DFT results

Palladium incorporated on the titanium sublattice in rutile titanium(IV) oxide (spin magnetic moments of 1 and 0 μB in charge states +1 and 0, respectively) was studied in HISS (remark: the same atoms are lower as another defect; depends on the cell's size; such values missed their lab check), where its accepting-mode phonon energy ħΩ for charge state +1, along the +1/0 configuration coordinate equals 34 meV, its Franck–Condon relaxation energy in charge state 0 after a vertical transition from charge state +1 equals 1.17 eV, its S (q = 0, from the q = +1 geometry) equals 30, its accepting-mode phonon energy ħΩ for charge state 0, along the +1/0 configuration coordinate equals 34 meV and its emission FWHM at 0 K for electron capture in charge state +1 equals 0.52 eV.
Tellurium incorporated on the arsenic sublattice complexed with a vacancy on the gallium sublattice in gallium monoarsenide (GaAs) (spin magnetic moments of 2 and 1 μB in charge states 0 and -1, respectively) was studied in HSE (remark: such values missed their lab check), where its accepting-mode phonon energy ħΩ for charge state 0, along the 0/-1 configuration coordinate equals 10 meV, its Franck–Condon relaxation energy in charge state -1 after a vertical transition from charge state 0 equals 0.18 eV, its S (q = -1, from the q = 0 geometry) equals 13, its accepting-mode phonon energy ħΩ for charge state -1, along the 0/-1 configuration coordinate equals 13 meV and its emission FWHM at 0 K for electron capture in charge state 0 equals 0.12 eV.
Within r²SCAN, interstitial O in β-Ga2O3 in C2/m (net spin 1 μB at charge +1 and 0 μB at charge 0) (remark: such values missed their lab check) is found to have an accepting-mode phonon energy ħΩ for charge state +1, along the +1/0 configuration coordinate of 27 meV, a Franck–Condon relaxation energy in charge state 0 after a vertical transition from charge state +1 of 1.51 eV, a S (q = 0, from the q = +1 geometry) of 37, an accepting-mode phonon energy ħΩ for charge state 0, along the +1/0 configuration coordinate of 37 meV and an emission FWHM at 0 K for electron capture in charge state +1 of 0.57 eV.
Within r²SCAN, titanium incorporated on the lanthanum sublattice in A-lanthanum sesquioxide (spin magnetic moments of 1 and 0 μB in charge states +2 and +1, respectively) (remark: one charge would lose its carrier to a band; such values missed their lab check) is found to have an accepting-mode phonon energy ħΩ for charge state +2, along the +2/+1 configuration coordinate of 17 meV, a Franck–Condon relaxation energy in charge state +1 after a vertical transition from charge state +2 of 0.87 eV, a S (q = +1, from the q = +2 geometry) of 29, an accepting-mode phonon energy ħΩ for charge state +1, along the +2/+1 configuration coordinate of 24 meV and an emission FWHM at 0 K for electron capture in charge state +2 of 0.45 eV.
Within HSE, Al on Sn's site in rutile SnO2 in P42/mnm (net spin 1 μB at charge 0 and 0 μB at charge -1) (remark: such values missed their lab check) is found to have an accepting-mode phonon energy ħΩ for charge state 0, along the 0/-1 configuration coordinate of 30 meV, a Franck–Condon relaxation energy in charge state -1 after a vertical transition from charge state 0 of 1.27 eV, a S (q = -1, from the q = 0 geometry) of 31, an accepting-mode phonon energy ħΩ for charge state -1, along the 0/-1 configuration coordinate of 35 meV and an emission FWHM at 0 K for electron capture in charge state 0 of 0.55 eV.
Within HSE, C on Si's site next to Ge on Si's site in α-quartz SiO2 in P3221 (net spin 1 μB at charge +1 and 0 μB at charge 0) (remark: one vibration describes it poorly; such values missed their lab check) is found to have an accepting-mode phonon energy ħΩ for charge state +1, along the +1/0 configuration coordinate of 27 meV, a S (q = 0, from the q = +1 geometry) of 41, an accepting-mode phonon energy ħΩ for charge state 0, along the +1/0 configuration coordinate of 69 meV and an emission FWHM at 0 K for electron capture in charge state +1 of 0.55 eV.
Substitutional germanium complexed with substitutional indium in elemental silicon (Si) (spin magnetic moments of 1 and 0 μB in charge states 0 and -1, respectively) was studied in HSE (remark: such values missed their lab check), where its accepting-mode phonon energy ħΩ for charge state 0, along the 0/-1 configuration coordinate equals 22 meV, its Franck–Condon relaxation energy in charge state -1 after a vertical transition from charge state 0 equals 0.14 eV, its S (q = -1, from the q = 0 geometry) equals 5.1, its accepting-mode phonon energy ħΩ for charge state -1, along the 0/-1 configuration coordinate equals 28 meV and its emission FWHM at 0 K for electron capture in charge state 0 equals 0.15 eV.
Within DD-r2SCAN, a vacancy of Ti in tetragonal SrTiO3 in I4/mcm (net spin 1 μB at charge -1 and 0 μB at charge -2, in a metastable form at charge -1) (remark: one charge is never the lowest (negative U); depends on the cell's size; may include a distortion of the host itself; such values missed their lab check) is found to have an accepting-mode phonon energy ħΩ for charge state -1, along the -1/-2 configuration coordinate of 31 meV, a Franck–Condon relaxation energy in charge state -2 after a vertical transition from charge state -1 of 1.73 eV, a S (q = -2, from the q = -1 geometry) of 42, an accepting-mode phonon energy ħΩ for charge state -2, along the -1/-2 configuration coordinate of 36 meV and an emission FWHM at 0 K for electron capture in charge state -1 of 0.64 eV.
Within HSE, germanium incorporated on the hafnium sublattice in hafnium zirconate (HfZrO₄) in Pc, monoclinic (spin magnetic moments of 1 and 0 μB in charge states +1 and 0, respectively) (remark: such values missed their lab check) is found to have an accepting-mode phonon energy ħΩ for charge state +1, along the +1/0 configuration coordinate of 27 meV, a Franck–Condon relaxation energy in charge state 0 after a vertical transition from charge state +1 of 1.54 eV, a S (q = 0, from the q = +1 geometry) of 45, an accepting-mode phonon energy ħΩ for charge state 0, along the +1/0 configuration coordinate of 31 meV and an emission FWHM at 0 K for electron capture in charge state +1 of 0.58 eV.
Within r²SCAN, substitutional aluminum complexed with substitutional sulfur in germanium (Ge) (spin magnetic moments of 1 and 0 μB in charge states 0 and -1, respectively) (remark: it has rearranged away from the named sites; one charge would lose its carrier to a band; depends on the cell's size; one vibration describes it poorly; such values missed their lab check) is found to have an accepting-mode phonon energy ħΩ for charge state 0, along the 0/-1 configuration coordinate of 15 meV and an accepting-mode phonon energy ħΩ for charge state -1, along the 0/-1 configuration coordinate of 13 meV.
A vacancy on the nitrogen sublattice complexed with the hydrogen interstitial in β-trisilicon tetranitride in P6₃/m, hexagonal (3-fold Si-coordinated N site, mean distance 1.73 Å, total magnetic moment 1 μB for q = +1 and 0 μB for q = 0, metastable configuration for q = +1) was studied in HSE (remark: one charge is never the lowest (negative U); such values missed their lab check), where its accepting-mode phonon energy ħΩ for charge state +1, along the +1/0 configuration coordinate equals 34 meV, its Franck–Condon relaxation energy in charge state 0 after a vertical transition from charge state +1 equals 1.72 eV, its S (q = 0, from the q = +1 geometry) equals 34, its accepting-mode phonon energy ħΩ for charge state 0, along the +1/0 configuration coordinate equals 47 meV and its emission FWHM at 0 K for electron capture in charge state +1 equals 0.67 eV.
Magnesium incorporated on the hafnium sublattice complexed with a vacancy on the oxygen sublattice in m-hafnium(IV) oxide (O site, CN = 3 (Hf), d_avg = 2.08 Å, M = 0 μB (q = +2), 1 μB (q = +1)) was studied in DD-r2SCAN (remark: one charge is never the lowest (negative U); one vibration describes it poorly; such values missed their lab check), where its accepting-mode phonon energy ħΩ for charge state +2, along the +2/+1 configuration coordinate equals 75 meV, its S (q = +1, from the q = +2 geometry) equals 130 and its accepting-mode phonon energy ħΩ for charge state +1, along the +2/+1 configuration coordinate equals 31 meV.